Calculated properties

[r²SCAN] Ba₂SrMg in F-43m: ρ = 3.425 g cm⁻³, mean nearest-neighbour distance = 3.934 Å, lattice constant a = 9.084 Å, avg. NN distance at the Mg site (8 neighbors) = 3.934 Å
[r²SCAN] LiRuBr6 in R-3 (remark: not the ground state): ρ = 4.543 g cm⁻³, mean nearest-neighbour distance = 2.507 Å, lattice constant a = 6.497 Å, cell length c = 17.62 Å, avg. NN distance at the Br site (2 neighbors) = 2.609 Å
[rVV10] Sr₄AgAs in P2/m: ρ = 3.512 g cm⁻³, mean nearest-neighbour distance = 3.123 Å, lattice constant a = 7.596 Å, lattice constant b = 4.537 Å, cell length c = 7.750 Å, conventional unit cell angle β = 109.3 deg
[r²SCAN] Cs₂Na₂OIBr in I4mm: ρ = 3.866 g cm⁻³, mean nearest-neighbour distance = 2.821 Å, lattice constant a = 5.037 Å, cell length c = 18.10 Å, avg. NN distance at the Na site (2 neighbors) = 2.519 Å
[r²SCAN] CdIn₂Te₂Se₂ in C2: ρ = 5.435 g cm⁻³, mean nearest-neighbour distance = 2.683 Å, lattice constant a = 8.630 Å, lattice constant b = 12.01 Å, cell length c = 6.166 Å, conventional unit cell angle β = 133.8 deg
[PBEsol] Y₂ZnPd₃ in R-3m: ρ = 8.620 g cm⁻³, mean nearest-neighbour distance = 2.729 Å, lattice constant a = 5.514 Å, cell length c = 12.34 Å, avg. NN distance at the Pd site (6 neighbors) = 2.705 Å
[HSE06+D3] TiAs2O6F2 in P-3m1: ρ = 3.517 g cm⁻³, mean nearest-neighbour distance = 1.686 Å, lattice constant a = 5.466 Å, mean bond length at the As site for 4-fold coordination = 1.665 Å
[r²SCAN] VTiSiC₃ in P3m1: ρ = 3.893 g cm⁻³, mean nearest-neighbour distance = 1.924 Å, lattice constant a = 3.162 Å, cell length c = 8.027 Å, avg. NN distance at the V site (4 neighbors) = 1.946 Å